{"compound": "amorphous SiO2 with 4.1 OH per nm²", "system": "O atom (in a molecule with no bond to the surface; bonded to P; accepting 2 H bonds from O) of intact adsorbed BuPO3H2, coverage 0.69 per nm²", "method": "r²SCAN+rVV10", "remark": "one small patch, and a learned potential made the glass; the surface is metastable, as it has a lower form", "d(O–P) [Å]": 1.50, "shortest HB length rHB (H to acceptor, accepted from O–H) [Å]": 1.74, "height h above the top non-H atom of the adsorbate-free slab [Å]": 0.0}
{"compound": "hydroxylated (-111) face of monoclinic-phase ZrO2 bearing 4.5 bridging OH groups per square nanometer", "system": "O atom (in C4H10O3P; bonded to P, and to Zr of the surface) of reacted BuPO3H2 (split into C4H10O3P (on Zr) and H (on O)), coverage 0.75 per nm²", "method": "r²SCAN+rVV10", "remark": "other products may be lower", "d(O–P) [Å]": 1.53, "O–Zr bond length to the surface [Å]": 2.15, "height h above the top non-H atom of the adsorbate-free slab [Å]": 0.4}
{"compound": "bare InP(110) surface", "system": "O atom (bonded to P and In of the surface; one of 2 alike) of reacted O3 (split into 3 × O (on In and P)), coverage 0.68 per nm²", "method": "r²SCAN+rVV10", "remark": "other products may be lower", "O–P bond length to the surface [Å]": 1.54, "O–In bond length to the surface [Å]": 2.17, "height h above the top non-H atom of the adsorbate-free slab [Å]": -0.4}